DFT results

Formula; Case; Theory; Remark; Result
a free-standing (001) film of 6 cation layers cut from polar orthorhombic (Pca21) HfO2; polar axis c, 1×2 cell, with 2 × (OH⁻ added on the positive face and H⁺ added on the negative face), doped with 1 Ti for Hf per 52 Å² cell, dopants in the middle layers; r2SCAN+rVV10; not checked against measurements; "dopant-induced mean bond-vector change of cation layer 1 (layers counted from the polarization's positive face) 0.01 Å; dopant-induced mean bond-vector change of cation layer 2 (layers counted from the polarization's positive face) 0.01 Å; dopant-induced mean bond-vector change of cation layer 3 (layers counted from the polarization's positive face) 0.03 Å; dopant-induced mean bond-vector change of cation layer 4 (layers counted from the polarization's positive face) 0.07 Å; dopant-induced mean bond-vector change of cation layer 5 (layers counted from the polarization's positive face) 0.04 Å; dopant-induced mean bond-vector change of cation layer 6 (layers counted from the polarization's positive face) 0.02 Å"
a free-standing (001) film of 6 cation layers cut from monoclinic (P21/c) ZrO2; 2×1 cell, bare, doped with 2 Lu for Zr and 1 O vacancy per 54 Å² cell, dopants in the middle layers; r2SCAN+rVV10; "not checked against measurements; the doped film is only metastable"; "dopant-induced mean bond-vector change of cation layer 1 (counted from each surface and averaged over both faces) 0.16 Å; dopant-induced mean bond-vector change of cation layer 2 (counted from each surface and averaged over both faces) 0.29 Å; dopant-induced mean bond-vector change of cation layer 3 (counted from each surface and averaged over both faces) 0.45 Å"